Calculated properties

[r2SCAN+rVV10] ferroelectric o-phase (Pca21) Hf0.5Zr0.5O2 (111) layer between two grounded Ru (0001) contacts, 6 cation planes thick, ordered alloy, hcp Ru strained to fit the film, abrupt single-domain model, polarization counted from cubic fluorite, with Hf in place of all the outermost cations at its top interface, polarized toward the top interface, at the interface that the polarization points toward (remark: not checked against measurements): O(film)–Ru(electrode) contacts per unit interface area = 6.6 per nm², minimum distance between O in the film and Ru in the electrode = 2.05 Å, average O(film)–Ru(electrode) contact distance = 2.10 Å, Hf(film)–Ru(electrode) contacts per unit interface area = 30.9 per nm², minimum distance between Hf in the film and Ru in the electrode = 2.96 Å, average Hf(film)–Ru(electrode) contact distance = 3.35 Å